Calculated properties

## C4H7N2O3PZn in P212121
r2SCAN+rVV10 results
Zn 3d electron count per atom (filled states): 9.9
centroid of the occupied Zn 3d PDOS (E_VBM = 0): -3.99 eV
C 2p electron count per atom (filled states): 2.8
centroid of the occupied C 2p PDOS (E_VBM = 0): -4.77 eV
P 3p electron count per atom (filled states): 1.4
centroid of the occupied P 3p PDOS (E_VBM = 0): -5.19 eV

## Cs4B2S5 in Cm
r2SCAN+rVV10 shifted to the HSE06 gap results
energy at which direct absorption first reaches 1 per micrometre: 3.61 eV
calculated absorption onset energy minus bandgap: 0.86 eV
energy at which direct absorption first reaches 10 per micrometre: 4.21 eV
direct-transition absorption coefficient α(589 nm): 0.00 per μm
theoretical maximum power conversion efficiency of a 0.5 μm thick solar cell from direct absorption: 1.7 %

## Ba2CoUO6 (barium cobalt uranium oxide) in Fm-3m
r2SCAN+U results
Ba 5p electron count per atom (filled states): 5.9
centroid of the occupied Ba 5p PDOS (E_VBM = 0): -11.60 eV
Co 3d electron count per atom (filled states): 7.1
centroid of the occupied Co 3d PDOS (E_VBM = 0): -2.68 eV
U 6d electron count per atom (filled states): 1.9
centroid of the occupied U 6d PDOS (E_VBM = 0): -3.82 eV

## Fe6Ge2B in P-62m
r²SCAN results
L* value: 81
CIELAB a* (+ red, − green): -2
CIE 1976 b* coordinate: 5
CIELAB chroma C*: 5